Computed values

compound; symmetry; system; method; result
BaCuScTe₃; Cmcm; nonmagnetic calculation; DFT (r2SCAN); calculated minimum direct energy gap 0.78 eV
C₄Lu₂NiSc; Immm; -; DFT (r2SCAN); formation enthalpy -0.44 eV atom⁻¹